First-principles data

Formula; Space group; System; Theory; Remark; Result
ordered Cs₀.₅K₀.₅MgSb₀.₂₅As₀.₇₅; I4mm; +0.75% biaxial strain in the (001) plane; PBEsol; without LO-TO splitting; ω_max(Γ) 301 1/cm
SrMg₅N₂Sb₂; I4/mmm; -; PET-OMAD-S (machine-learned potential); -; "Hill shear modulus 55.01 GPa; Hill Young's modulus E_H 131.9 GPa; frequency of the highest optical mode at Γ in the computed cell 480.4 1/cm; ν_H 0.199; polycrystalline longitudinal sound velocity 5.763 km/s; transverse wave speed c_T in a polycrystalline solid 3.532 km/s"